DFT results

clean m-HfO$_{2}$($\bar{1}$11), surface O atom (bonded to 2 Hf, and to Hf of the adsorbate; level with the adsorbate-free surface's top heavy atom) beside the adsorbed product of the step Hf(NEtMe)4 → Hf(NEtMe)3* + NEtMe*, adsorbed at a surface density of 0.76 × 10¹⁴ per cm²; r²SCAN+rVV10 (remark: the product may have lower forms); shortest bond length O-Hf 2.08 Å; longest bond length O-Hf 2.21 Å; bond length O-Hf (to the adsorbate) 1.96 Å